- monoclinic InAlGaBP$_4$ in No. 6: PBEsol E$_{mix}$ (ref. GaAl$_2$BP$_4$ and GaIn$_2$BP$_4$, both Amm2) 11.20 meV per atom